First-principles data

Crystal & System & Theory & Remark & E$_t$ − E$_v$ (+2/0), a-HfSiO$_4$ [eV] & E$_{CBM}$(a-HfSiO$_4$) − ε(+2/0) [eV] \\
\hline
an O vacancy near the interface of HfSiO4 on Si(001) & 0.8 Å into the amorphous HfSiO4 from interface 1, the upper (001) face of Si against HfSiO4, at a site bonded to 2 Si & DFT-HSE06 & one site in one model; one charge is only metastable; a nearby site is lower; a lower state of another sort isn't counted; a lower structure may be missing; this method missed its lab check & 2.47 & 3.43 \\